Simulation summary

## amorphous phase of In-Ga-Zn-O with 1:3:2 cation stoichiometry, Zn atom (bonded to 4 O; 3.16 Å from the defect) at interstitial H (charge +1; as a hydroxyl; nearest metals Ga at 2.3 Å, Zn at 2.4 Å, Zn at 2.5 Å, Zn at 2.7 Å and Ga at 2.9 Å)
LAK on r2SCAN geometries results
remark: such values missed their lab check; a learned potential made the glass; includes a lasting rearrangement of the glass
C_Q(⁶⁷Zn): 27.0 MHz

## gaseous RhCp(vtms)(CO)⁺, doublet, cation of: carbonyl(cyclopentadienyl)(vinyltrimethylsilane)rhodium
ωB97X-D3(BJ) results
Hirshfeld spin population on the vinyltrimethylsilane ligand: 0.11
unpaired spin population on the carbon monoxide ligand from Hirshfeld analysis: 0.04

## bare TiC(100), ordered monolayer of the phosphonic acid C6H7O3P (R-PO(OH)2 → RPO3H* + ½ H2, R = phenyl), 4.29 molecules per nm², 2 per cell
rev-vdW-DF2 results
remark: this kind of calculation missed its lab check
height of the monolayer's topmost atom above that of the uncoated surface, excluding hydrogen atoms: 6.8 angstrom

## aminated monoclinic HfO2(001), with 3.8 bridging NH2 and 3.8 bridging OH per nm², O atom (bonded to Ru, and to Hf of the surface) of intact adsorbed RuO4, coverage 0.95 per nm²
HSE06 ΔSCF on r2SCAN+rVV10 geometries results
remark: not checked against measurements; the surface is metastable, as it has a lower form; less sure, as electrons probably drifted into a level that the hole pulls down
O 1s binding energy shift relative to O bonded to Ru in gas-phase RuO4: -2.36 eV

## IrF6 on O-precovered Ir(211) (7.3 O/nm²), 1.09 nm² cell
rev-vdW-DF2 results
remark: this method missed its lab check on clean surfaces; the layer rearranges into a higher form than its reference, and a lower one may exist
adsorption energy E_ads (negative = bound): -1.58 eV

## gas-phase dissociation Co(NH2)(iPr-amd) → Co(iPr-amd) + NH2, iPr-amd: N,N'-diisopropylacetamidinato
B2GP-PLYP-D3(BJ)//ωB97X-D3(BJ) results
remark: not checked against measurements; spin-contaminated; an electronic state is unsure
bond strength (BDE, 0 K): 4.02 eV

## bare Si(111)-(2×2) with adatoms and rest atoms, etch step PF3(g) → F (on 1 Si) + PF2 (on 1 Si), with the surface's Si-Si and Si-Si parted, and Si-Si formed (PF3 breaking its P-F bond), 1.54 nm² cell
RPBE//r2SCAN+rVV10 results
remark: not checked against measurements
energy of adsorption before the reaction step (negative if bound): 0.09 eV
reaction energy relative to the separated reactants: -1.20 eV
relative energy of the most energetically favourable product found for the same dissociation (separated reactants taken as zero, bonding possibly unlike that in the equation): -1.48 eV

## 3C-CSi, substitutional Pt on the Si site, 3C polytype, charge -1, spin 3/2, about Td symmetry, nucleus: Si with 4 C at 1.85 to 1.90 Å, 3.1 Å from the atom with the most spin, mean of 12 alike
HSE results
remark: the isotropic part lacks core polarization
²⁹Si A-tensor principal component of least magnitude: 0.05 MHz
intermediate-magnitude principal value of the ²⁹Si hyperfine tensor: 0.11 MHz
²⁹Si A-tensor eigenvalue of greatest magnitude: -0.55 MHz

## Y-doped InSb (F-43m, 4.5×10²⁰ cm⁻³, 3.12% of In sites substituted), periodic array of neutral dopants, at the undoped r2SCAN+rVV10 lattice, no spin-orbit coupling
r²SCAN results
remark: not checked against measurements
conduction band velocity normalized to the undoped band's at the level one electron per dopant would reach (corrected for the dopant array's band folding): 0.96
unfolded CB spectral weight at EF assuming 1 e⁻ per dopant: 92 %
fraction of conduction-band weight on yttrium at the level one electron per dopant would fill to: 1.5 %
fraction of the conduction band on the replaced host atom prior to doping, at the filling level for one electron per dopant: 1.7 %

## hexagonal La2O3, vacant O site paired with substitutional F on the O site, charge -2, spin 3/2, on the O site with 6 La at a mean 2.73 Å and the O site with 4 La at a mean 2.39 Å, about Cs symmetry, nucleus: F with 6 La at 2.64 to 2.96 Å and 1 O at 2.97 Å, part of the defect, 2.91 Å from the atom with the most spin
PBEsol on HSE06 geometries results
remark: the ground state is unsure
spin density integrated over the atom's Voronoi cell: 0.064 electrons

## reaction Ni(CH2CHCH2)(Cp)* → Ni(CH2CHCH2)* + (Cp)* on Al/Ni-terminated NiAl(110) precovered with 3.0 (Cp) per nm², 1.64 nm² cell
optB88-vdW//rev-vdW-DF2 results
remark: the same calculation in rev-vdW-DF2 missed its lab check on clean surfaces' barriers; the barrier may be too high, as the path starts above the reactants' lowest state; DFT didn't follow the whole path; the clean surface's cell may differ in width; the clean surface's value is doubtful
transition-state destabilization relative to the clean surface, both energies referenced to the gas (positive = less stable): 0.87 eV

## N6Ta5 [P63/mcm, #193], migration of the W interstitial
RPBE on r2SCAN geometries results
remark: not checked against measurements; a lower path may be missing; may be a little too low, as the path may rely on the cell's periodic images
migration energy in the (001) plane: 3.72 eV
upper bound on the barrier to 3D long-range migration, Em: 5.76 eV
dissolution energy of W at the rate-limiting saddle point (reference: bulk tungsten): 7.45 eV

## GaSb, vacant Sb site paired with a Ga-on-Sb antisite defect, charge -1, atom: Ga with 3 Sb at 2.60 to 2.61 Å, 3.2 Å from the defect
r²SCAN results
QTAIM atomic charge of Ga in the ground state: 0.29 e

## amorphous In-Zn oxide (In:Zn = 1:1), In atom (with a share of the trapped electrons; neighbours O at 2.22, 2.27, 2.29 and 2.58 Å; H at 2.02 Å; nearest metal Zn at 2.79 Å; 1.53 Å from the defect) at an O vacancy with one H 2.3 Å away (charge -1; as H on metal; the missing O was bonded to 1 In and 3 Zn; the metals nearest to the vacant site are In at 1.5 Å, Zn at 1.7 Å, Zn at 1.9 Å, Zn at 2.4 Å and Zn at 3.4 Å)
r²SCAN results
remark: a learned potential made the glass; it may ionize in a larger cell; metals trap two of the electrons, and in HSE06 such forms are almost never as stable as charge +1
number of s electrons gained within the atom's sphere on introducing the defect: 0.14

## antipolar orthorhombic (Pbca) HfO2 with Ce on 6.25% of the cation sites, clamped to the polar phase's (001) plane at +3% biaxial strain, in its own lowest orientation, one quasi-random Hf30Ce2O64 cell
GGA-PBEsol results
remark: not checked against measurements
min(apc, bpc, cpc): 4.900 angstrom
bpc (apc ≤ bpc ≤ cpc): 5.197 angstrom
largest of the three pseudocubic cell lengths: 5.405 angstrom

## HfZrO4 [Pc], C on O's site next to W on Hf's site, polar orthorhombic phase, Hf and Zr in alternate (001) planes, charge -1, spin 1/2, on the O site with 1 Hf and 2 Zr at a mean 2.11 Å, about C1 symmetry
PBEsol on HSE06 geometries results
total spin-up minus spin-down population of the C atoms: -0.03 electrons
total spin-up minus spin-down population of the Hf atoms: 0.02 electrons
total spin-up minus spin-down population of the O atoms: 0.24 electrons
total spin-up minus spin-down population of the W atoms: 0.70 electrons
total spin-up minus spin-down population of the Zr atoms: 0.08 electrons

## near-interface N_O in an a-Al2O3/a-InGaZn4O7 stack, 6.4 Å into the amorphous InGaZn4O7 from interface 1, at a site bonded to 1 Ga + 1 In + 2 Zn
HSE results
remark: one site in one model
net spin moment, q = +2: 1 μ_B
nearest-neighbour distance of the N atom (N–O), q = +2: 1.357 angstrom
IAO atomic charge of N for the defect in charge state +2: -0.35 e
Hirshfeld spin on the main spin-bearing atom, N, q = +2: 0.65 μ_B

## tantalum in place of an nickel atom in amorphous Ni55W45, mean over sites
r²SCAN results
remark: not checked against measurements; a learned potential made the glass; only 1 site gave a value; sites were chosen for an easy hop of the host's atom
ΔE‡ for the hop into a neighboring Ni vacancy: 0.13 eV

## interfacial N dangling bond backed by three Ga, with F added, in Si3N4 on the polar faces of GaN, 1.1 Å into the GaN from interface 2, the N face, (000-1), of GaN against Si3N4
TASK results
remark: one site in one model; a lower structure may be missing; the passivant doesn't stay bonded at the defect; the defect moves or rebonds away from this site; its depth differs with its charge; the same calculation in HSE06 missed its lab check
(-1/-2) charge transition level above the VBM of GaN: 1.22 eV

## S vacancy with added H near the interface of amorphous SiO2 on monolayer MoS2, 1.5 Å into the monolayer MoS2 from interface 1
HSE06+D3(BJ) results
remark: one site in one model; not checked against measurements
hydrogen binding energy (positive when bound, relative to the free atom) for a charge-conserving reaction at q = +1: 3.48 eV
hydrogen binding energy (positive when bound, relative to the free atom) for a charge-conserving reaction at q = 0: 2.81 eV
ΔEb (positive if bound) vs. a free H atom, EF = Ev of monolayer MoS2: 3.42 eV
E_bind (free H atom reference, >0 = bound), EF at midgap of single-layer MoS2: 2.81 eV

## InGaZnO4 (amorphous, quench rate = 3 K/ps), Ga atom (bonded to 4 O; 3.23 Å from the defect) at interstitial H (charge -1; as H on metal; nearest metals In at 1.8 Å, Zn at 2.5 Å, Ga at 2.9 Å, In at 3.1 Å and Ga at 3.1 Å)
HSE06 on r2SCAN geometries results
remark: such values missed their lab check; a learned potential made the glass; usually not the lowest form at this charge; includes a lasting rearrangement of the glass
⁷¹Ga quadrupolar coupling constant C_Q: -13.7 MHz

## unsupported (010) nanosheet comprising 5 cationic layers of m-ZrO2 (P21/c), bare
HSE06 on r2SCAN+rVV10 geometries results
remark: not checked against measurements
surface energy σ (mean of both faces): 1.31 J/m²
total energy relative to the bulk m-phase (P21/c): 439.4 meV per cation
vacuum-level difference ΔE_vac between the two sides (absolute value): 0.00 eV

## the reaction H2O2* → OOH* + H* on Mo(110) precovered with 8.9 Cl per nm², 1.12 nm² cell
harmonic transition-state theory on rev-vdW-DF2 results
remark: this method missed its lab check on clean surfaces' barriers; only an estimate, as no saddle converged; may be too fast, as any rise to the separated fragments isn't counted; a reactant or product has no intact minimum
log10 of the reactive sticking coefficient at 300 °C, neglecting site blocking by the layer: -8.1

## the reaction Cu(P(CH3)3)(acac)* → Cu(P(CH3)3)* + acac* on Al-terminated θ-CuAl2(001) precovered with 8.2 O per nm², 1.83 nm² cell, acac: acetylacetonate
rev-vdW-DF2 results
remark: this method missed its lab check on clean surfaces' barriers; the layer has a lower arrangement that the search missed; the saddle has no imaginary mode on a rigid slab; the surface itself rearranges; counts from the reactant's rearranged layer; the search may have missed a lower arrangement of the layer; the saddle is mainly another motion than the bond's breaking; it binds differently on the clean surface; the clean surface's cell may differ in width; the clean surface's value is doubtful
transition-state destabilization relative to the clean surface, both energies referenced to the gas (positive = less stable): 0.01 eV

## H3PO4-assisted hydrolysis of the Si–O bond in Si(OH)3-OZr(OH)3 (zirconium silicate cluster model) in aqueous solution, 3 further explicit waters, etchant at 1 mol/L, associative path
ωB97M-V/C-PCM//B3LYP-D4 results
remark: this method missed its lab check; the metal has fewer neighbors than in many solids, so may react far more easily than its film; the metal may hold too few waters; forms with a further bridge, which can be much lower, were left out
largest free energy barrier at 25 °C measured from the reactants or any preceding minimum: 85.5 kJ mol⁻¹
log10 of the Eyring rate constant per bond (s⁻¹) at 25 °C and 1 M etchant: -2.2

## Ru(0001), with a quarter layer of O in hcp hollows (2×2), C atom (bonded to 3 H and C; one of 12 alike) of intact adsorbed Hf(OtBu)4, coverage 0.57 per nm²
RPBE ΔSCF on r2SCAN+rVV10 geometries results
remark: its lab check passed, but had no case like this; a bond of the surface opens
EB(C 1s) (EF = 0, calibrated to one experimental line): 284.74 eV

## amorphous indium gallium oxide with an atomic In:Ga ratio of 3:1, O atom (bonded to 2 In and 1 Ga; 3.63 Å from the defect) at an O vacancy holding one H (charge +1; as H on metal; the missing O was bonded to 4 In; nearest metals In at 2.0 Å, In at 2.2 Å, In at 2.4 Å, In at 2.6 Å and In at 3.3 Å)
r²SCAN results
remark: such values missed their lab check; a learned potential made the glass
nuclear quadrupole coupling constant C_Q of ¹⁷O: 4.67 MHz
ηQ: 0.79

## InAlP2:Te (space group P-4m2) with Te substituting 3.12% of P, [Te_P] = 6.8×10²⁰ cm⁻³, ordered alloy, periodic array of neutral dopants, at the undoped r2SCAN lattice, no spin-orbit coupling
r²SCAN results
remark: not checked against measurements; the sampled k-points may miss some valleys
electron Fermi energy (EF − Ec) with the donors replaced by host atoms and their electrons compensated by jellium: 0.267 eV

## (OH + H)/Ge(100)-(2×1) (one pair on each dimer, every OH on the same side of the row), etch step (*Ge)2(*GeH)Ge(OH) + H2O(g) → (*Ge)2Ge(OH)2 + *GeH2 (H2O breaking the Ge-Ge dimer bond), at the Ge that starts bonded to O at 1.80, Ge at 2.44, Ge at 2.45 and Ge at 2.51 Å, whose 2.51 Å bond breaks, 1.28 nm² cell
HSE06-D3(BJ)//r2SCAN+rVV10 results
remark: not checked against measurements
energy change on adsorption of the intact reactant (negative if bound): -0.62 eV
product energy relative to the separated reactants: -0.08 eV

## HfF4(-111) facet, reaction HfCl3* + F* → Hf vacancy + HfFCl3(g) at a top Hf atom (originally bonded to 6 F), 1.78 nm² cell
HSE06-D3(BJ)//r2SCAN+rVV10 results
remark: not checked against measurements; a state may be metastable
desorption energy of the etching product: 2.51 eV

## amorphous HfO2 on amorphous In2O3, In atom (bonded to 5 O at 2.06 to 2.19 Å; 3.3 Å from the defect's centre; 1.3 Å into the amorphous In2O3 from the interface) at an O vacancy with 2 La in place of 2 Hf beside it (charge 0; 1.6 Å into the amorphous HfO2 from the interface) in a stack
r2SCAN ΔSCF on HSE06 geometries results
remark: atoms' shifts narrowly missed their lab check; one small model of the interface; includes a wider rearrangement of the stack
In 3d binding energy shift relative to the average inside the defect-free amorphous In2O3: 0.30 eV

## CoSi [P213], free-standing 0.62 nm thick (110) film, 12 atomic layers, both faces Si-terminated and cut 0.58 Å above the next Co/Si layer, with 3.7 N atoms/nm² adsorbed in an ordered layer on the top face
r²SCAN results
remark: magnetic here, unlike the bulk, perhaps spuriously; functionals differ widely on its moments; the adsorbed layer is unstable against desorbing as molecules
largest local magnetic moment on any atom: 1.02 μ_B
minimum local magnetic moment (negative if antiparallel to the largest): -0.09 μ_B
sum of local magnetic moments per 17-atom cell: 3.40 μ_B